{"formula": "SiO2", "case": "(110) film, about 12 Å thick, with S for the outermost O", "xc": "PBE0@PBE", "IP [eV]": 8.33}